We ran DFT (LDA) on RbLiZnF6 [P312] (same cell size and shape as RbLiHgF6) and found that its calculated band gap is 0.00 eV.